r2SCAN gives rhombohedral Pd₁₅P₂ (101̄4) (space group R3̄) an E_vac − EF of 4.93 eV.